A surface O atom (bonded to H and Zn, and to Al of the adsorbate; donating an H bond to O; 0.5 Å above the adsorbate-free surface's top heavy atom) beside the adsorbed product of the step O-H* + AlMe2(OiPr) → O-AlMe(OiPr)* + CH4 on (0001)-oriented wurtzite-phase ZnO, surface-hydroxylated to 5.6 bridging OH groups/nm² (coverage 0.92 × 10¹⁴ cm⁻²) was studied in r2SCAN ΔSCF on r2SCAN+rVV10 geometries (remark: its lab check passed, but had no case like this; the slab has an unscreened polarization field; the product may have lower forms), where its O 1s XPS shift due to final-state effects, measured from the substrate's own peak equals 1.35 eV.
Within PBEsol ΔSCF on HSE06 geometries, an O atom (bonded to 2 Ga at 1.89 Å and 1 In at 2.15 Å; 4.5 Å from the defect's centre; 1.1 Å into the amorphous In3GaZn2O8 from the interface) at an O vacancy (charge +2; 1.1 Å into the amorphous In3GaZn2O8 from the interface) in a stack of a-Al2O3 on a-In3GaZn2O8 (remark: atoms' shifts narrowly missed their lab check; one small model of the interface; includes a wider rearrangement of the stack) is found to have a final-state relaxation contribution to the O 1s BE shift vs. the same atom with no defect of 0.14 eV.